[DFT-r2SCAN] LaAu2ZnGa in I-4m2: volume = 21 A^3/atom
[DFT-r2SCAN] Y2MnIr4P3 in P-4m2: yttrium electric field gradient (V_zz) = -3.76 ×10²¹ V/m², Y quadrupolar asymmetry parameter η_Q = 0.28, manganese electric field gradient (V_zz) = -1.54 ×10²¹ V/m², Mn quadrupolar asymmetry parameter η_Q = 0.00, magnitude of e²qQ/h at the Mn site = 12.3 MHz, highest nuclear quadrupole resonance frequency of manganese = 3.68 MHz